formula & symmetry & theory & net moment [μB per atom] \\
\hline
MnPtS$_{4}$ & C2/m & HSE06 & 0.50 \\
Ca4NiCo3 & Pmm2 & r2SCAN & 0.49 \\